DFT results

When CaCu2AlS4 (space group I-42m, #121) is calculated with r²SCAN+D3(BJ)-ATM, the density of states within about 0.4 eV of the Fermi level is 0.365 states/eV per atom. We ran rSCAN on neutral Sb_{In} (site 5 of 6) in In6P4AsSb (space group P3m1, #156) (36-site supercell, all Δμ = 0 relative to the elemental phases) (remark: doubtful: it includes the strain energy of another functional's geometry) and found that its defect formation energy is 2.13 eV. We ran hybrid DFT (HSE06) on Ba4Au3 (space group C2/m, #12) and found that its energy of formation is -0.59 eV per atom. When the (001) facet of Pd8AuZn2 (space group C2/m, #12) (film thickness 11.8 Å) is calculated with HISS, the computed band gap is 0.00 eV. When NbCu2Al (space group P4/mmm, #123) is calculated with BEEF-vdW, the volume is 14.3 Å³ per atom. When Fe2Ir (space group C2/m, #12) is calculated with PBEsol+DMFT, the largest lasting moment of a d shell in the paramagnet is 2.280 μB and the largest instantaneous moment of a d shell is 2.618 μB. We ran DFT (PBEsol) on the (100) surface of TaRhNiCu (space group I-4m2) (7.6 Å film) and found that its work function is 4.69 eV. We ran hybrid DFT (HSE06) on a neutral La vacancy in LaLuCu2O2Se2 (space group P4mm) (32-atom cell, from the pure elements) (remark: doubtful: it includes the strain energy of another functional's geometry) and found that its defect formation energy is 9.93 eV.